Calculated properties

Task: estimate the HSE result for HfRaO3 (Pm-3m).
Answer: electron band mass 0.48 m0

Q: What does HSE give for Ga4TeS3Se2 (Cm)?
A: The theoretical energy gap is 2.7 eV.

Q: What does rVV10 give for PbCa2I6 (C2/m)?
A: The formation energy is -1.7 eV/atom.

Q: What does HSE give for ZrTiAu8 (P4/m)?
A: The formation energy is -0.4 eV/atom.

Task: estimate the r²SCAN result for Zn2HgMg2O5 (R3m).
Answer: directionally averaged hole effective mass (harmonic mean) 0.568 m0

Task: estimate the HSEsol result for ZnCuPdSr (R3m).
Answer: mean atomic volume 21 Å3/atom

Task: estimate the GGA-PBEsol result for GaAuZr2 (P4/mmm).
Answer: bulk resistivity at room temperature 28 uOhm cm

Q: What does GGA-PBEsol give for WSi3C4 (Amm2)?
A: The mean atomic volume is 11 Å3/atom.

Task: estimate the PET-OMAD-S (machine-learned potential) result for Lu3LaS4TeSe (P1).
Answer: bulk modulus B0 42 GPa

Q: What does GGA-PBEsol give for PbSiGe2 (C2/m) (+3% uniaxial strain along [010], other dimensions held)?
A: The theoretical energy gap is 0.0 eV.

Q: What does HSE give for SnAuNi2 (Fm-3m)?
A: The theoretical energy gap is 0.0 eV.

Q: What does optB86b-vdW give for ZrCdNa2O4 (I-4) (remark: doubtful)?
A: The directionally averaged hole effective mass (harmonic mean) is 2.366 m0.